Simulation summary

| crystal | symmetry | case | functional | calculated smallest direct gap [eV] |
|---|---|---|---|---|
| In₃Se₂S | Cm | atomically thin sheet, number of layers: 2 | HSE06@PBE | 1.873 |